Simulation summary

| compound | case | functional | remark | result |
|---|---|---|---|---|
| α-In$_{2}$Se$_{3}$ homobilayer in the AbBcA BaCcB configuration with both tetrahedrally coordinated sides at the outer surfaces | under +1% biaxial strain, stacking listed bottom to top, anions in uppercase | rev-vdW-DF2 | not checked against measurements; sensitive to the choice of valence shells | spacing of the atomic planes bounding the van der Waals gap 2.892 Å |
| a parallel bilayer of PtS2 in AbC AbC stacking | sites lettered from the bottom, anions in capitals | r²SCAN+rVV10 | - | spacing of the atomic planes bounding the van der Waals gap 2.773 Å; interlayer shear mode of rigid layers 23.7 1/cm; layer-breathing phonon frequency with the layers treated as rigid 25.2 1/cm |
| anti-aligned HfSe$_{2}$ bilayer in the AbC AcB registry | layers pressed together at 4 GPa, registry given from bottom to top, anions as capital letters | optB86b-vdW | not checked against measurements; sensitive to the choice of valence shells | spacing of the atomic planes bounding the van der Waals gap 2.750 Å |
| AbA BaC-stacked antiparallel heterobilayer of ZrS$_{2}$ on H-MoTe$_{2}$ | stacking notation starts at the bottom, capitals mark anions, common in-plane lattice imposed on the layers | LDA | not checked against measurements; rough, as the gap is nearly or fully closed | spacing of the atomic planes bounding the van der Waals gap 3.088 Å; change in electrostatic potential from the bottom vacuum to the top vacuum -463.9 mV; interlayer shear mode of rigid layers 14.3 1/cm; layer-breathing phonon frequency with the layers treated as rigid 35.6 1/cm |
| an antiparallel bilayer of SnS2 in AbC AcB stacking | sites lettered from the bottom, anions in capitals | optB86b-vdW | not checked against measurements; sensitive to the choice of valence shells | spacing of the atomic planes bounding the van der Waals gap 2.950 Å |
| parallel two-layer stack with GaSe (AbbA) below and PtSe$_{2}$ (BcA) above | stacking notation starts at the bottom, capitals mark anions, common in-plane lattice imposed on the layers | LDA | not checked against measurements | spacing of the atomic planes bounding the van der Waals gap 2.891 Å; change in electrostatic potential from the bottom vacuum to the top vacuum -290.4 mV; interlayer shear mode of rigid layers 17.0 1/cm; layer-breathing phonon frequency with the layers treated as rigid 25.8 1/cm |
| anti-aligned ZrSe$_{2}$ bilayer in the AbC AcB registry | layers pressed together at 4 GPa, registry given from bottom to top, anions as capital letters | r²SCAN+rVV10 | not checked against measurements | spacing of the atomic planes bounding the van der Waals gap 2.779 Å; change in electrostatic potential from the bottom vacuum to the top vacuum 79.3 mV; interlayer shear mode of rigid layers 22.1 1/cm; layer-breathing phonon frequency with the layers treated as rigid 52.4 1/cm; electrostatic potential offset Δφ of the upper layer relative to the lower (averaged over atomic positions) 62.0 mV; areal density of electrons transferred from the bottom to the top layer -1.94 ×10¹² cm⁻² |